According to PBEsol ΔSCF on r2SCAN+rVV10 geometries, a surface Hf atom (bonded to 6 O, and to N of the adsorbate; 1.5 Å below the adsorbate-free surface's top heavy atom; one of 2 alike) beside intact adsorbed Sn(NMe2)4 on hydroxyl-covered monoclinic HfO$_2$($\bar{1}$11) with OH densities of 2.3 nm⁻² (terminal) and 2.3 nm⁻² (bridging) (surface concentration Γ = 0.76 nm⁻²) (remark: its lab check passed, but had no case like this; its calibration, in a metal, may not carry over; at best metastable, as a reacted form is lower; less sure for a transition metal in a compound) has a core-level Hf 4f7/2 binding energy (from the vacuum level of the adsorbate-free surface, calibrated to one measured line) of 20.93 eV.